DFT results

Calculations on a Sr3Au2Ge2(001) slab (C2/m) (14.5 Å film) with DFT (r2SCAN) yield an avg. NN distance rNN of 2.831 angstrom, an extent of the slab's atomic coordinates along the surface normal of 12.77 angstrom and a minimum distance between any two atoms of 2.476 angstrom.

Calculations on a Ti6WIr5(010) slab (Cmmm) (19.3 Å film) with DFT (r2SCAN) yield an avg. NN distance rNN of 2.640 angstrom, an extent of the slab's atomic coordinates along the surface normal of 17.55 angstrom and a minimum distance between any two atoms of 2.523 angstrom.